Simulation summary

## monoclinic Sc4MgO (scandium magnesium oxide) [C2/c]
r2SCAN meta-GGA results
energy of formation: -1.04 eV per atom

## orthorhombic Ca-Ga-Sn compound Ca6Ga2Sn [Immm]
r2SCAN meta-GGA results
energy of formation: -0.48 eV per atom

## La4IrGe3 [Pmm2]
r2SCAN meta-GGA results
energy of formation: -0.87 eV per atom

## orthorhombic Re2O13S2 [Pba2]
r2SCAN+rVV10 results
energy of formation: -1.47 eV per atom

## monoclinic Rb2AgAu3I8 (rubidium silver gold iodide) [C2/c]
r2SCAN+rVV10 results
energy of formation: -0.59 eV per atom

## monoclinic C8H22Br2Si3 [C2/c]
r2SCAN+rVV10 results
energy of formation: -0.19 eV per atom

## orthorhombic BaCuVTe3 (barium copper vanadium telluride) [Cmcm]
r2SCAN+rVV10 results
energy of formation: -0.92 eV per atom

## cubic Zr-In compound ZrIn6 [Fm-3m]
r2SCAN meta-GGA results
energy of formation: -0.17 eV per atom

## monoclinic Ba4U3O10 (barium uranium oxide) [C2]
r2SCAN+U results
energy of formation: -3.34 eV per atom

## tetragonal Sr-Ag-Zn-Ga compound Sr2Ag3Zn4Ga [P-4m2]
r2SCAN meta-GGA results
energy of formation: -0.24 eV per atom

## Sr2Pt3SnGe4 [P-4m2]
r2SCAN meta-GGA results
energy of formation: -0.71 eV per atom

## La2InGe2 [P4/mbm]
r2SCAN meta-GGA results
energy of formation: -0.87 eV per atom

## ZnIn3 [Pnma]
r2SCAN meta-GGA results
energy of formation: 0.04 eV per atom

## hexagonal Ti6GeBi2 [P-62m]
r2SCAN meta-GGA results
energy of formation: -0.38 eV per atom

## monoclinic Cs5USe5 (cesium uranium selenide) [C2/m]
r2SCAN+rVV10 results
energy of formation: -1.38 eV per atom

## rhombohedral Ba2Pd6AgB (barium palladium silver boride) [R-3m]
r2SCAN meta-GGA results
energy of formation: -0.47 eV per atom